Calculated properties

ZrTeS4 (P2/m) was studied in LDA, where its volume equals 22.2 Å³ per atom.
Within LDA, Ga$_{2}$In$_{2}$Se$_{3}$Te (No. 8) is found to have a volume of 27.3 Å³ per atom.
Fr$_{2}$I$_{6}$KY (No. 225) was studied in LDA+SOC, where its volume equals 45.6 Å³ per atom.
Within r2SCAN+SOC, BiHf$_{2}$N (No. 194) is found to have a volume of 17.5 Å³ per atom.